## dissociative electron attachment to gas-phase RhF4 yielding F⁻ and RhF3
ωB97M-V//ωB97X-D3(BJ) results
remark: not checked against measurements
thermochemical onset at 0 K: -0.80 eV